With HSE06@PBE, we obtain for an atomically thin sheet of cadmium(II) chloride (No. 166) (5L) an ionization potential of 8.90 eV. With PBE+D3(BJ), we obtain for an atomically thin sheet of MgCdCl4 (No. 12) (1-layer-thick film) an ionization potential of 7.91 eV. With PBEsol, we obtain for a (11-20)-oriented Ga3AlPAs3 surface (No. 160) (film 7.9 angstroms in thickness) an ionization potential of 5.16 eV. With PBE+D3(BJ), we obtain for a sheet of Janus SnSSe (P3m1) (2 layers) (remark: doubtful) an ionization potential of 6.36 eV.